First-principles data

Q: What does LDA give for Al4PAs2Sb [Pmm2] (+2% biaxial strain in the (001) plane) (remark: doubtful)?
A: The directionally averaged hole effective mass (harmonic mean) is 0.388 m_e.

Q: What does PBE give for TiO₂(B) [C2/m] (+2.4% strain applied along the [010] axis)?
A: The directionally averaged hole effective mass (harmonic mean) is 3.454 m_e, the strain energy Es is 4.650 meV atom⁻¹ and the uniaxial tensile stress (negative in compression) is 5.247 GPa.
Experimentally, unstrained TiO2 (anatase, I41/amd) has a hole mass of 0.8 m_e.

Q: What does GLLB-SC give for Li2 Se4 Sn1 Zn1 [I-4] ((001) biaxial strain, ε∥ = +2%, ε⊥ = 0)?
A: The directionally averaged hole effective mass (harmonic mean) is 0.527 m_e.

Q: What does GLLB-SC give for O2 Si1 [C2/c] (remark: doubtful)?
A: The directionally averaged hole effective mass (harmonic mean) is 3.248 m_e.

Task: estimate the PW91 result for In1 S4 Sb1 Tl2 [P-42m].
Answer: directionally averaged hole effective mass (harmonic mean) 0.651 m_e

Q: What does optB88-vdW give for ordered Sn₀.₅Ge₀.₅O [Cmc2₁] (at p = 3 GPa)?
A: The directionally averaged hole effective mass (harmonic mean) is 1.349 m_e.

Task: estimate the PBEsol result for ferroelectric LiNbO₃.
Answer: directionally averaged hole effective mass (harmonic mean) 1.887 m_e

Task: estimate the PBE+D3 result for Al2 Mg1 N2 [R-3m].
Answer: directionally averaged hole effective mass (harmonic mean) 0.676 m_e

Task: estimate the PBE result for ordered Ge₀.₂₅Si₀.₇₅O₂ [C2/m] ((100)-plane biaxial strain: +1%).
Answer: directionally averaged hole effective mass (harmonic mean) 1.306 m_e

Q: What does r2SCAN give for Ge1 O8 Si2 Zr1 [P3m1]?
A: The directionally averaged hole effective mass (harmonic mean) is 2.037 m_e.

Task: estimate the LDA+U result for O6 Pb2 Ti1 Zr1 [Imm2].
Answer: directionally averaged hole effective mass (harmonic mean) 0.477 m_e

Q: What does LDA give for Ge3 S1 Se3 Sn1 [Pm] (+1.5% strain applied along the [001] axis)?
A: The directionally averaged hole effective mass (harmonic mean) is 0.290 m_e, the strain energy Es is 0.998 meV atom⁻¹ and the uniaxial tensile stress (negative in compression) is 0.958 GPa.